DFT results

orthorhombic MnFePtPd intermetallic in Pmmm, no. 47, cell parameters taken from MnFePtNi / TPSS / density of states within about 0.2 eV of the Fermi level 1.005 states/eV per atom / mean Fermi velocity 3.419 10⁵ m/s / spin polarisation near the Fermi level 32.45 % / largest spin moment on one atom 2.774 μB
ScNiZn in Cmcm / GGA-PBEsol / density of states within about 0.2 eV of the Fermi level 0.603 states/eV per atom / shear modulus (Hill average) 54.58 GPa / Young's modulus (Hill average) 141.8 GPa / Poisson's ratio (Hill average) 0.299 / longitudinal speed of sound in a polycrystal 5.513 km/s / transverse speed of sound in a polycrystal 2.953 km/s
orthorhombic TaWRu$_{2}$ intermetallic in Pmmm, no. 47, at 15 GPa / GGA-PBEsol / density of states within about 0.2 eV of the Fermi level 0.985 states/eV per atom / mean Fermi velocity 4.521 10⁵ m/s
C15 MgZn2 in Fd-3m / GGA-PBE / density of states within about 0.2 eV of the Fermi level 0.237 states/eV per atom
hexagonal CdSe (cadmium selenide) in P6$_{3}$/mmc, no. 194 / GGA-PBEsol (remark: doubtful) / density of states within about 0.2 eV of the Fermi level 0.026 states/eV per atom
CuMgO2 in #187 / GGA-PBE / density of states within about 0.2 eV of the Fermi level 0.452 states/eV per atom / mean Fermi velocity 2.943 10⁵ m/s
TaWO5 in Amm2, on the lattice of RuWO5 / vdW-DF / density of states within about 0.2 eV of the Fermi level 0.386 states/eV per atom
trigonal Ag$_{2}$CdSn intermetallic in P3m1, no. 156, (10-10) in-plane biaxial strain of +3% / PBEsol+D3(BJ) / density of states within about 0.2 eV of the Fermi level 0.353 states/eV per atom / mean Fermi velocity 9.311 10⁵ m/s